{"formula": "Y2O2Te", "sg": "I4/mmm", "xc": "r²SCAN", "formation energy from the elements [eV per atom]": -3.26}
{"formula": "Zn2PN3", "sg": "#36", "xc": "r²SCAN", "formation energy from the elements [eV per atom]": -0.55}
{"formula": "Al2GeTe", "sg": "#122", "xc": "HSE06+D3", "formation energy from the elements [eV per atom]": -0.20}
{"formula": "AlCdGe3Si3AsS", "sg": "#160", "xc": "r²SCAN", "formation energy from the elements [eV per atom]": -0.24}